Simulation summary

HSE06 hybrid DFT predicts that MnCo5Zn2(100) [I4/mmm, tetragonal] (4.0 Å film) has a magnetization M of 1.62 Bohr magnetons per atom.
WC predicts that FePd5Cu6(001) [Immm, orthorhombic] (11.5 Å film) has a magnetization M of 0.32 Bohr magnetons per atom.
GAM predicts that the (11-20) surface of BaIrSbO6 [P312] (8.0 Å film) has a magnetization M of 0.07 Bohr magnetons per atom.
GGA-PBEsol predicts that a (100)-oriented film of Rh4Ni5 (about 8 Å thick ({110} on the underlying cubic axes), with Fe for the outermost Ni) has a magnetization M of 0.83 Bohr magnetons per atom.
DFT-LDA predicts that clinopyroxene manganese metagermanate (remark: not the ground state) has a magnetization M of 1.00 Bohr magnetons per atom.
r2SCAN+rVV10 predicts that MnPtF6 [R-3, rhombohedral] (remark: not the ground state) has a magnetization M of 0.62 Bohr magnetons per atom.
rMS-RPBEl predicts that MgLa2FeS6 [R-3, rhombohedral] has a magnetization M of 0.19 Bohr magnetons per atom.
GGA-PBEsol predicts that Fe2ZrSi2(100) [I4/mmm, tetragonal] (7.6 Å film) has a magnetization M of 0.21 Bohr magnetons per atom.
GGA-PBEsol predicts that NpTe [Pm-3m] has a magnetization M of 2.38 Bohr magnetons per atom.
HSE06 hybrid DFT predicts that BaSr2RhO5(010) [Immm, orthorhombic] (11.9 Å film) has a magnetization M of 0.11 Bohr magnetons per atom.
r2SCAN meta-GGA predicts that FeCoPt6Cu8 [P-1] has a magnetization M of 0.34 Bohr magnetons per atom.
r2SCAN meta-GGA gives MnCo3Ni3 [P63/m] a magnetization M of 1.52 Bohr magnetons per atom.
GGA-PBEsol predicts that PtNi3 [R-3m, rhombohedral] has a magnetization M of 0.56 Bohr magnetons per atom. In experiments on Ni0.75Pt0.25 (alloy), the saturation moment per atom is 0.44 μB.
r2SCAN meta-GGA predicts that Ti2Co3Al2(11-20) [R3m, rhombohedral] (6.9 Å film) (remark: doubtful: two programs disagree under PBEsol) has a magnetization M of 0.40 Bohr magnetons per atom.
optPBE-vdW gives MnCo4Al5(110) [P4/mmm, tetragonal] (4.0 Å film) a magnetization M of 0.38 Bohr magnetons per atom.
r2SCAN meta-GGA predicts that BaMnPF(100) [P4/nmm, tetragonal] (7.9 Å film) has a magnetization M of 0.99 Bohr magnetons per atom.